Calculated properties

formula & system & theory & remark & shortest Hf-Cl bond distance [Å] & largest bonded Hf–Cl distance [Å] & Hf–N(surf) bond length [Å] & z − z(top heavy atom of the adsorbate-free surface) [Å] \\
\hline
NH-terminated TiN(111) (1 ML of NH on the sites of the next N layer) & Hf atom (bonded to 4 Cl, and to 2 N of the surface) of intact adsorbed HfCl4, coverage 1.08 per nm² & r2SCAN+rVV10 & an idealized termination & 2.46 & 2.48 & 2.28 & 1.9 \\